[PBEsol ΔSCF on r²SCAN+rVV10 geometries] dried amorphous SiO2, with strained, exposed Si and 1.4 free OH per nm², C atom (bonded to 3 H and N; one of 3 alike) of intact adsorbed NMe3, coverage 0.69 per nm² (remark: not checked against measurements; one small patch, and a learned potential made the glass; the surface is metastable, as it has a lower form): core-level C 1s binding-energy shift (relative to C bonded to 3 H and N in gaseous NMe3) = 1.02 eV